First-principles data

Q: What does DFT (PBEsol) give for Au2Cu (I4/mmm)?
A: The resistivity times mean free path, ρλ (in the basal plane) is 8.476 10⁻¹⁶ Ω m² and the resistivity times mean free path, ρλ (along c) is 8.935 10⁻¹⁶ Ω m².

Q: What does DFT (PBEsol) give for TaGe (I41/amd)?
A: The resistivity times mean free path, ρλ (in the basal plane) is 8.038 10⁻¹⁶ Ω m² and the resistivity times mean free path, ρλ (along c) is 8.774 10⁻¹⁶ Ω m².

Q: What does DFT (PBEsol) give for LaCuAuGe2 (I-4m2)?
A: The resistivity times mean free path, ρλ (in the basal plane) is 18.43 10⁻¹⁶ Ω m², the resistivity times mean free path, ρλ (along c) is 16.64 10⁻¹⁶ Ω m², the Poisson's ratio (Hill average) is 0.325, the longitudinal speed of sound in a polycrystal is 4.130 km/s, the transverse speed of sound in a polycrystal is 2.102 km/s and the elastic Debye temperature is 262.8 K.

Q: What does DFT (PBEsol) give for CaScTeSe (R3m) (on the lattice of CaYTeSe)?
A: The resistivity times mean free path, ρλ (in the basal plane) is 16.85 10⁻¹⁶ Ω m² and the resistivity times mean free path, ρλ (along c) is 33.39 10⁻¹⁶ Ω m².

Task: estimate the DFT (r2SCAN) result for NbPt2Ag (P4/mmm).
Answer: resistivity times mean free path, ρλ (in the basal plane) 14.09 10⁻¹⁶ Ω m² and resistivity times mean free path, ρλ (along c) 8.080 10⁻¹⁶ Ω m²

Task: estimate the r²SCAN+rVV10 result for TiCoAl (I4mm) (-0.5% uniaxial strain along [001]).
Answer: resistivity times mean free path, ρλ (in the basal plane) 12.24 10⁻¹⁶ Ω m², resistivity times mean free path, ρλ (along c) 14.36 10⁻¹⁶ Ω m², energy relative to the unstrained cell 0.134 meV/atom and uniaxial stress, positive in tension -0.572 GPa

Q: What does DFT (PBEsol) give for Ca2CuN2 (I4/mmm)?
A: The resistivity times mean free path, ρλ (in the basal plane) is 17.17 10⁻¹⁶ Ω m², the resistivity times mean free path, ρλ (along c) is 18.38 10⁻¹⁶ Ω m², the Poisson's ratio (Hill average) is 0.275, the longitudinal speed of sound in a polycrystal is 6.415 km/s, the transverse speed of sound in a polycrystal is 3.574 km/s and the elastic Debye temperature is 480.7 K.

Task: estimate the DFT (r2SCAN) result for Hf3Zn (P4/mmm).
Answer: resistivity times mean free path, ρλ (in the basal plane) 9.665 10⁻¹⁶ Ω m² and resistivity times mean free path, ρλ (along c) 21.66 10⁻¹⁶ Ω m²

Q: What does DFT (PBEsol) give for Au2In3Sn (R3m)?
A: The resistivity times mean free path, ρλ (in the basal plane) is 12.42 10⁻¹⁶ Ω m², the resistivity times mean free path, ρλ (along c) is 12.20 10⁻¹⁶ Ω m², the Poisson's ratio (Hill average) is 0.369, the longitudinal speed of sound in a polycrystal is 3.174 km/s, the transverse speed of sound in a polycrystal is 1.446 km/s and the elastic Debye temperature is 169.0 K.

Q: What does DFT (PBEsol) give for LaZnAl (P-6m2)?
A: The resistivity times mean free path, ρλ (in the basal plane) is 18.30 10⁻¹⁶ Ω m² and the resistivity times mean free path, ρλ (along c) is 10.54 10⁻¹⁶ Ω m².

Q: What does DFT (r2SCAN) give for PtZn2In (I-4m2) (on the lattice of PtAu2In)?
A: The resistivity times mean free path, ρλ (in the basal plane) is 13.40 10⁻¹⁶ Ω m² and the resistivity times mean free path, ρλ (along c) is 22.88 10⁻¹⁶ Ω m².

Q: What does DFT (r2SCAN) give for Ba2Au (P-3m1)?
A: The resistivity times mean free path, ρλ (in the basal plane) is 27.44 10⁻¹⁶ Ω m² and the resistivity times mean free path, ρλ (along c) is 22.94 10⁻¹⁶ Ω m².